{"formula": "Sn2PtS6", "sg": "C2/m, monoclinic", "xc": "r2SCAN+rVV10", "me* [mₑ]": 0.46}
{"formula": "ordered W0.6Mo0.4S2", "sg": "Cm, monoclinic", "xc": "r2SCAN+D3(BJ)-ATM", "remark": "doubtful", "me* [mₑ]": 0.68}
{"formula": "Cs2AgCoI2Cl4", "sg": "C2/m", "xc": "r2SCAN", "me* [mₑ]": 1.98}
{"formula": "Ba2CaSnTe4", "sg": "P2/m, monoclinic", "xc": "HSE06", "me* [mₑ]": 0.39}
{"formula": "GaAlB2P4", "sg": "Cm, monoclinic", "xc": "PBEsol", "me* [mₑ]": 0.37}
{"formula": "Cd4AsSe2I", "sg": "I-4, tetragonal", "xc": "r2SCAN", "me* [mₑ]": 0.09}
{"formula": "ordered Zn0.5Cd0.5N6", "sg": "P1, triclinic", "xc": "r2SCAN", "me* [mₑ]": 1.24}
{"formula": "CsAlTe2", "sg": "I4/mcm, tetragonal", "xc": "PBEsol", "remark": "doubtful", "me* [mₑ]": 0.38}
{"formula": "SnGeS3", "sg": "P2_1/c, monoclinic", "case": "two-dimensional structure, 1 layer thick", "xc": "r2SCAN+rVV10", "me* [mₑ]": 0.51}
{"formula": "In2Al2PSbAs2", "sg": "Cmm2, orthorhombic", "xc": "r2SCAN", "me* [mₑ]": 0.11}
{"formula": "Ba2Sr2Zn3F14", "sg": "P3, trigonal", "xc": "PBEsol", "me* [mₑ]": 0.56}
{"formula": "Ca2V2O7", "sg": "C2/m", "xc": "PBEsol+U", "me* [mₑ]": 1.85}
{"formula": "CdAlCl4", "sg": "P-1", "xc": "rev-vdW-DF2", "me* [mₑ]": 0.73}
{"formula": "Bi5SbS4Te5", "sg": "Cm, monoclinic", "case": "two-dimensional structure, 1 layer thick", "xc": "LDA", "me* [mₑ]": 0.11}
{"formula": "NbCoCuIn", "sg": "F-43m, cubic", "xc": "HSE06", "me* [mₑ]": 0.90}
{"formula": "ZrPtSSe3", "sg": "Cm, monoclinic", "xc": "LDA", "remark": "doubtful: the gap is so narrow that the bands may be inverted", "me* [mₑ]": 0.45}